First-principles data

According to ωB97M-V/SMD//B3LYP-D4, TS2 (Si(OH)3-OSi(OH)3 + HF, Si–O cleavage, SiO2 cluster model, aq.) (3 further explicit waters, etchant at 1 mol/L, associative path; at this point: H transfer) has a Si–O(leaving group) Wiberg bond index of 0.42, an IAO atomic charge at the Si centre of 1.92 e and a leaving-oxygen IAO charge of -0.92 e.

At the HSE06 ΔSCF on r2SCAN+rVV10 geometries level, an N atom (bonded to 2 H and C, and to Si of the surface; donating an H bond to Cl) of intact adsorbed BuNH2 on Si(100)-(2×1), with one Cl on each dimer atom (coverage 0.85 per nm²) shows a N 1s binding energy (referenced to the vacuum level of the adsorbate-free surface, calibrated to one measured line) of 406.30 eV.